DFT (PBEsol) gives Cs2SnZn2Te4 (C2/m) (remark: doubtful) an electron band mass of 0.36 mₑ. DFT-LDA predicts that NaBrF4 (I-4) has an electron band mass of 1.98 mₑ. DFT (PBEsol) predicts that HgTa2O6 (Imm2) has an electron band mass of 0.55 mₑ. DFT (PBEsol) gives Be2ZnSe2Te (I-4m2) an electron band mass of 0.38 mₑ.